DFT results

formula & symmetry & case & theory & result \\
\hline
Au$_2$CsGa & R$\bar{3}$m & - & GGA-PBEsol & resistivity at 300 K of a square wire 8 nm wide 43.9 μΩ cm \\
HfMnN$_2$ & I4$_1$/amd & - & r2SCAN meta-GGA & volume 11.3 Å³/atom \\
AlAs$_2$In & R3m & - & optB86b-vdW & magnetic moment 0.00 μB/atom \\
Os2Rh & Cmcm & wavelength: 633, thickness: 10 & r2SCAN meta-GGA & chroma C* 1; share of sunlight that a flat surface absorbs 30 %; share of daylight that a film 10 nm thick passes 9 %; width of the hyperbolic range of photon energy 0.00 eV \\